First-principles data

| compound | space group | system | functional | result |
|---|---|---|---|---|
| CuZnCr4O8 | I-4m2, No. 119 | - | DFT-PBEsol | electronic DOS in a window of about ±0.4 eV centered on the Fermi energy 0.349 states/eV per atom; maximum site-projected spin moment 2.150 Bohr magnetons |
| WMo7N8 | P3m1 | +1% biaxial strain in the (0001) plane | DFT (LDA) | electronic DOS in a window of about ±0.4 eV centered on the Fermi energy 0.379 states/eV per atom |